## HgSnS in #63, at 1 GPa
HSE06 results
calculated E$_{g}$: 0.00 eV

## Bi$_{2}$AsSeCl in #119, at 1 GPa
PBEsol results
DOS within ~0.2 eV of E$_{F}$: 0.125 states/eV per atom

## Hf$_{2}$MnCdC in #123
r2SCAN results
remark: doubtful: a missing or small moment may come from starting with too little spin, or none
ρ$_{calc}$: 11.38 g/cm^3
nearest-neighbor distance averaged over all atoms: 2.253 Å
a: 4.584 Å
c lattice constant: 3.726 Å
mean bond length between the Hf site and its 2 nearest neighbours: 2.292 Å

## TiV$_{3}$C$_{3}$ in #160
PBEsol results
DOS within ~0.2 eV of E$_{F}$: 0.705 states/eV per atom

## Al$_{3}$S$_{2}$ in #166
LDA results
DOS within ~0.2 eV of E$_{F}$: 0.366 states/eV per atom

## CI3F3Si in C2/m
r²SCAN+D3(BJ) results
calculated minimum direct band gap: 3.356 eV

## Cu2GaBSe4 in Ama2, on the lattice of Cu2InBSe4
PBEsol results
DOS within ~0.4 eV of E$_{F}$: 0.141 states/eV per atom

## Mn$_{2}$GeBr$_{6}$ in #162, P-31m order with 33% unlike pairs
revM06 results
net spin moment: 1.11 μ_B/atom